Task: estimate the RPBE//r²SCAN+rVV10 result for the removal of one surface atom as H2O(g) on SrO-ended tetragonal SrTiO₃(001) after HBr adsorption at 7.4 per nm² on the bare surface (1.21 nm² cell) (remark: not checked against measurements; a rebuilt layer, which a real surface needn't reach; an upper bound).
Answer: removal energy (at the easiest site found, with any ligands taken from the surface) 0.50 eV

Task: estimate the PBEsol (partly with r²SCAN force constants) + T-matrix and Boltzmann transport result for interstitial Cl in wurtzite GaN (P63mc) (charge +1, no free-carrier scattering, averaged over directions) (remark: the same calculation in r2SCAN missed its lab check on dopants that give free carriers; the defect's scattering is probably a little low).
Answer: lattice thermal conductivity at 300 K (1e17 defects/cm³) 223 W/(m K), lattice thermal conductivity at 300 K (1e18 defects/cm³) 213 W/(m K), lattice thermal conductivity at 300 K (1e19 defects/cm³) 164 W/(m K), lattice thermal conductivity at 300 K (1e20 defects/cm³) 71.5 W/(m K) and lattice thermal conductivity at 300 K (1e21 defects/cm³) 21.4 W/(m K)

Q: What does ωB97M-V/SMD//B3LYP-D4 with no outer waters give for the aqueous conversion of [Te(H2PO4)(OH)3] (seesaw, singlet, ligand bound by 1 phosphoryl O, protonated at phosphoryl O ×2) to [Te(H2PO4)(OH)3(H2O)2] (octahedral, singlet, ligand bound by 1 phosphoryl O, protonated at phosphoryl O ×2) (balanced by liquid water; ligand, in any protonation state: phosphate) (remark: not checked against measurements)?
A: The standard Gibbs energy change at 25 °C is 18.2 kJ/mol.

Q: What does r²SCAN with semicore states give for the 42 In atoms in amorphous In-Ga-Zn oxide (In:Ga:Zn = 3:1:1) (defect-free, quenched sample 5) (remark: such values missed their lab check, which had only other elements; a learned potential made the glass)?
A: The mean size of the quadrupole coupling C_Q of ¹¹⁵In (over all) is 223 MHz, the mean size of the quadrupole coupling C_Q of ¹¹⁵In (over the 19 bonded to 5 O) is 232 MHz and the mean size of the quadrupole coupling C_Q of ¹¹⁵In (over the 21 bonded to 6 O) is 211 MHz.

Q: What does rev-vdW-DF2 on r²SCAN+rVV10 geometries give for one Re atom on free-standing monolayer 1H-WSe2 with one Se vacancy in the upper face (remark: not checked against measurements; from below, a trap on the path costs more to leave; assumes that the spin changes freely; leaving the opening costs more)?
A: The barrier to pass through the sheet from where it lands (from above) is 2.25 eV and the barrier to pass through the sheet from where it lands (from below) is 0.78 eV.

Task: estimate the r²SCAN result for extra H atom at an interstitial site near the amorphous La₂O₃/amorphous HfO₂ interface (5.2 Å into the amorphous HfO2 from interface 1, bonded to 1 O at charge +1, bonded to 3 Hf at charge -1) (remark: one site in one model; the same calculation in HSE06 missed its lab check).
Answer: transition level above valence band of amorphous La2O3 (+1/-1) 2.29 eV

Task: estimate the B2GP-PLYP-D3(BJ)//ωB97X-D3(BJ) result for the gas-phase dissociative electron attachment e⁻ + AsMe2(OtBu) → AsMe(OtBu) + CH3⁻ (remark: not checked against measurements).
Answer: thermochemical threshold energy at 0 K 2.66 eV

Task: estimate the B3LYP-D4/C-PCM result for the second transition state in the aqueous cleavage of the Si-O bond of Si(OH)3-OH by acid hydrolysis with H3O⁺ (6 further explicit waters, etchant at 1 mol/L, associative path; at this point: H transfer).
Answer: Si-O distance (bond to the leaving group) 1.872 Å and magnitude of the imaginary frequency 552 cm-1

Task: estimate the RPBE on r²SCAN geometries result for Siᵢ migration in hexagonal TaB₂ (P6/mmm) (remark: not checked against measurements; a lower path may be missing).
Answer: migration barrier (within the (001) plane) 3.50 eV, upper bound on the migration barrier (in all three dimensions) 3.65 eV, solution energy at the highest saddle (against bulk Si) 11.07 eV and migration barrier as a true interstitial, never resting on a host atom's site 0.42 eV

Task: estimate the CCSD(T)//ωB97X-D3(BJ) result for the gas-phase dissociative ionization e⁻ + SnMe3(OSiH3) → SnMe2(OSiH3)⁺ + CH3 + 2 e⁻ (remark: not checked against measurements).
Answer: thermochemical threshold energy at 0 K 9.70 eV

Q: What does RPBE on rescaled r²SCAN geometries give for the Bᵢ defect in trigonal Ta₂N (P3̄1m) (another low site, B next to 6 Ta and 1 N, host N displaced off the lattice sites, 2.09 Å from the nearest ideal Ta site) (remark: not checked against measurements; the lowest interstitial has a host atom off its site, which may take a high barrier to reach)?
A: The relative energy (above r2SCAN's most stable site, which has B next to 6 Ta, host N displaced off the lattice sites; without zero-point energy) is 0.08 eV.

Task: estimate the LAK on r²SCAN geometries result for an O atom (bonded to 2 In and 2 Zn; 3.23 Å from the defect) at an O vacancy holding two H (charge 0; as two H on metals; the missing O was bonded to 2 In and 2 Zn; nearest metals In at 2.1 Å, Zn at 2.2 Å, Zn at 2.4 Å, In at 2.8 Å and Zn at 3.0 Å) in a-In-Zn-O (cation ratio In:Zn = 1:2) (remark: such values missed their lab check; a learned potential made the glass; includes a lasting rearrangement of the glass).
Answer: quadrupole coupling C_Q of ¹⁷O 1.92 MHz

Task: estimate the HISS result for a vacant O site near the amorphous HfO₂/monolayer MoS₂ interface (5.0 Å into the amorphous HfO2 from interface 2, at a site bonded to 3 Hf) (remark: one site in one model; shallow levels aren't counted; the defect moves or rebonds away from this site; a lower structure may be missing).
Answer: stable charge across the gap of monolayer MoS2 2 e

Task: estimate the HSE06 ΔSCF result for a C atom (bonded to 1 C at 1.65 Å and 3 Si at 1.89 to 2.00 Å; 2.1 Å from the defect's centre; 1.3 Å into the 4H-SiC from the interface at the Si face (0001) of 4H-SiC) at a regular C-C bond with added 2 F (charge -2; 0.2 Å into the amorphous SiO2 from the interface at the Si face (0001) of 4H-SiC) in a stack of model 4 of SiO₂ on polar 4H-SiC surfaces (remark: atoms' shifts narrowly missed their lab check; one small model of the interface; the passivant doesn't stay bonded at the defect).
Answer: core-level C 1s binding-energy shift (relative to the mean line inside the 4H-SiC without the defect) -0.43 eV

Q: What does r²SCAN give for the F_O defect in a-In-Zn-O (In/Zn = 2/1) (at an O site originally bonded to In at 2.09 Å, In at 2.22 Å, In at 2.25 Å, Zn at 2.47 Å) (remark: a learned potential made the glass; not checked against measurements; one site in one model; includes a lasting rearrangement of the glass)?
A: The Fermi level, counted upwards from the conduction band minimum, at which the ion takes two electrons and parts into a neutral O vacancy and a distant ion (charge +1) is 0.83 eV.

Task: estimate the RPBE//rev-vdW-DF2 result for the cleavage reaction H₂O₂(a) → 2 OH(a) on the CO-covered Ir(111) facet (7.8 CO per square nanometre) (1.03 nm² cell) (remark: the layer rearranges into a higher form than its reference, and a lower one may exist; the reactant is unbound in this method, so this means little).
Answer: activation barrier from the adsorbed reactant 0.19 eV

Task: estimate the transition-state theory on HSE06-D3(BJ)//r²SCAN+rVV10 result for the ligand transfer F* + BF2Cl → Cl* + BF3, which hands Cl to a top Si atom (originally bonded to 3 O and 1 F) on α-cristobalite SiO₂(101) with an F coverage of 4.9 nm⁻² (1.63 nm² cell) (remark: r2SCAN+rVV10 missed its lab check on barriers).
Answer: log10 of the rate of crossing the barrier in s⁻¹ (from the gas at 1 Torr, per free site, 150 °C) -12.1, log10 of the rate of crossing the barrier in s⁻¹ (from the gas at 1 Torr, per free site, 250 °C) -9.6, log10 of the rate of crossing the barrier in s⁻¹ (from the gas at 1 Torr, per free site, 350 °C) -7.9, log10 of the rate constant of crossing the barrier in s⁻¹ (from the adsorbed state, 150 °C) -4.1, log10 of the rate constant of crossing the barrier in s⁻¹ (from the adsorbed state, 250 °C) -1.2 and log10 of the rate constant of crossing the barrier in s⁻¹ (from the adsorbed state, 350 °C) 0.8

Q: What does r²SCAN give for cubic CoAl (Pm3̄m) (under a constant hydrostatic pressure of 8 GPa, in tension along [111], other stresses relaxed, stress and strain counted from the hydrostatic state) (remark: run without spin, though a magnetic state lies lower at the highest stress)?
A: The true tensile stress (at 15% tensile strain) is 34.8 GPa, the true tensile stress (at 17.5% tensile strain) is 36.6 GPa, the true tensile stress (at 20% tensile strain) is 37.9 GPa, the true tensile stress (at 22.5% tensile strain) is 38.6 GPa, the true tensile stress (at 25% tensile strain) is 38.9 GPa and the true tensile stress (at 27.5% tensile strain) is 39.0 GPa.

Task: estimate the PBEsol on r²SCAN geometries result for substitutional Ta on the Pd site in amorphous Pd₈₀Si₂₀ (mean over sites) (remark: not checked against measurements; a learned potential made the glass; some hops differ from the host atom's; sites were chosen for an easy hop of the host's atom).
Answer: binding energy to a neighbouring Pd vacancy (positive if they attract) -0.19 eV

Q: What does binary-encounter-Bethe (BEB) theory on G0W0 levels//ωB97X-D3(BJ) give for gaseous SnF(NH2) (name: amidofluorotin) (remark: not checked against measurements)?
A: The electron energy at the peak of the ionization cross section is 76 eV.

Q: What does r²SCAN give for cubic CdTe (F4̄3m) (in shear on (110) along [001], other stresses relaxed) (remark: past the peak, where the crystal may have given way)?
A: The strain normal to the plane (at 25.8% shear strain) is -2.3 %.

Q: What does LAK on r²SCAN geometries give for an O atom (bonded to 2 In and 1 Ga; 3.04 Å from the defect) at an O vacancy holding one H (charge -1; as H on metal; the missing O was bonded to 1 In and 3 Ga; nearest metals In at 1.5 Å, Ga at 1.7 Å, Ga at 2.1 Å, Ga at 2.7 Å and Ga at 3.0 Å) in a-In-Ga-O (cation ratio In:Ga = 1:1) (remark: such values missed their lab check; a learned potential made the glass; metals trap two of the electrons, and in HSE06 such forms are almost never as stable as charge +1; includes a lasting rearrangement of the glass)?
A: The quadrupole coupling C_Q of ¹⁷O is 5.68 MHz.

Q: What does r²SCAN give for a Ga atom (with a share of the trapped electrons; neighbours O at 1.91, 1.94 and 1.95 Å; nearest metal Zn at 2.42 Å; 1.6 Å from the defect) at an O vacancy with one H 2.8 Å away (charge -1; as H on metal; the missing O was bonded to 1 Ga and 2 Zn; the metals nearest to the vacant site are Zn at 1.5 Å, Ga at 1.6 Å, Zn at 1.9 Å, Zn at 3.2 Å and Zn at 3.5 Å) in amorphous Ga-Zn oxide (Ga:Zn = 1:5) (remark: a learned potential made the glass; metals trap two of the electrons, and in HSE06 such forms are almost never as stable as charge +1)?
A: The gain of s electrons in the atom's sphere (relative to the same atom without the defect) is 0.12.

Task: estimate the result of a mean-field microkinetic model on rev-vdW-DF2 (worse than guessing on published processes) for RhSi thermal ALD with sequential Rh(CH₂CHCH₂)₃ and Si₃H₈ pulses on Si-terminated RhSi(011) (MnP-type cell with b < a < c) (doses: 10 Pa for 2 s then 100 Pa for 10 s, with 5 s purges) (remark: this model missed its lab check; growth from the precursor alone may be false; the precursor already loosens a ligand as it lands; the model has no sink for the precursor's carbon, so any that stays limits growth; self-limited growth, with solid C favoured).
Answer: net Rh growth per cycle (100 °C) 0.37 atoms/nm² and net Si growth per cycle (100 °C) 0.50 atoms/nm²

Q: What does r²SCAN+rVV10//rev-vdW-DF2 give for the reaction MoOCl4* → MoCl4* + O* on Si-terminated tetragonal MoSi2(112) precovered with 16.9 Si per nm² (1.24 nm² cell) (remark: the same calculation in rev-vdW-DF2 missed its lab check on clean surfaces' barriers; the surface itself rearranges; the layer rearranges into a lower form than its reference; the layer has a lower arrangement that the search missed; counts from the reactant's rearranged layer; only an estimate, as no saddle converged)?
A: The activation barrier from the adsorbed reactant is 0.17 eV and the reverse activation barrier from the separately adsorbed products is 1.59 eV.

Task: estimate the LDA result for Na/In co-substituted ZnO in the layered hexagonal phase, kept flat, with cation-site fractions of 16.7% and 16.7%, respectively (stress-free, one quasi-random Zn32Na8In8O48 cell) (remark: not checked against measurements).
Answer: energy relative to the wurtzite phase 35.2 meV per formula unit

Q: What does HSE06 on r²SCAN geometries give for an O atom (bonded to 4 In; 2.61 Å from the defect) at an O vacancy (charge +2; the missing O was bonded to 4 In; nearest metals In at 2.1 Å, In at 2.4 Å, In at 2.6 Å, In at 3.1 Å and In at 3.1 Å) in a-In-Zn-O (cation ratio In:Zn = 5:1) (remark: such values missed their lab check; a learned potential made the glass)?
A: The quadrupole coupling C_Q of ¹⁷O is -1.02 MHz.

Q: What does HSE06 ΔSCF give for a Si atom (bonded to 1 O at 1.66 Å, 2 Si at 2.36 to 2.61 Å and 1 Ge at 2.40 Å; 1.4 Å from the defect's centre; 0.8 Å into the Si0.5Ge0.5 from the interface) at an O vacancy (charge 0; 0.4 Å into the Si0.5Ge0.5 from the interface) in a stack of SiO₂/Si₀.₅Ge₀.₅(001) stack with the Si₀.₅Ge₀.₅ coherently strained to silicon (remark: atoms' shifts narrowly missed their lab check; one small model of the interface; the alloy is an ordered stand-in; the frozen core made Si's shifts 12% too large in test molecules)?
A: The core-level Si 2p binding-energy shift (relative to the same atom without the defect) is -0.61 eV.

Q: What does G0W0@ωB97X-D3(BJ)//ωB97X-D3(BJ) give for gaseous NiCl2(NCMe) (name: (acetonitrile)dichloronickel) (remark: not checked against measurements)?
A: The binding energy of occupied level 7 (counted from the highest, with levels of like energy grouped) is 10.9 eV, the binding energy of occupied level 8 (counted from the highest, with levels of like energy grouped) is 11.0 eV, the binding energy of occupied level 9 (counted from the highest, with levels of like energy grouped) is 11.2 eV, the binding energy of occupied level 10 (counted from the highest, with levels of like energy grouped) is 11.2 eV, the binding energy of occupied level 11 (counted from the highest, with levels of like energy grouped) is 11.5 eV and the binding energy of occupied level 12 (counted from the highest, with levels of like energy grouped) is 11.6 eV.

Q: What does ωB97X-D3(BJ) give for the transition state of the gas-phase protolysis Cu(dmap)2 + (CH3)2NNH2 → Cu(CH3N(CH3)NH)(dmap) + Hdmap (doublet path; Hdmap: 1-dimethylamino-2-propanol, dmap: 1-dimethylamino-2-propoxide)?
A: The magnitude of the imaginary frequency is 862 cm-1, the total Hirshfeld charge on the first reactant's atoms is 0.05 e and the net spin population on the first reactant's atoms is 0.95.

Q: What does r²SCAN give for the Ge_Ni defect in trigonal Ni₂Al₃ (P3̄m1) (rich limits set by the pure elements or spontaneous vacancies, ignoring other compounds) (remark: not checked against measurements)?
A: The solution energy (Ni-rich, Ge from bulk Ge) is 2.05 eV and the solution energy (Al-rich, Ge from bulk Ge) is 0.45 eV.

Q: What does r²SCAN give for a Zn atom (bonded to 4 O; 2.81 Å from the defect) at an O vacancy holding two H (charge 0; as two H on metals; the missing O was bonded to 1 Ga and 3 Zn; nearest metals Ga at 1.6 Å, Zn at 2.1 Å, Zn at 2.2 Å, Zn at 2.7 Å and Zn at 3.4 Å) in amorphous indium gallium zinc oxide with an atomic ratio of In:Ga:Zn = 1:3:6 (remark: not checked against measurements; a learned potential made the glass; with the core hole its sign may differ)?
A: The initial-state Zn 1s binding-energy shift (relative to its element's mean in the defect-free film) is -0.08 eV and the initial-state Zn 1s binding-energy shift (relative to the same atom without the defect) is 0.01 eV.